First-principles data

* VWMoRu [F-43m]: MS1 theoretical band gap 0.00 eV
* V<sub>3</sub>PtN [C2/m, no. 12], (100) face, 13.2-Å-thick slab: HSE03 theoretical band gap 0.00 eV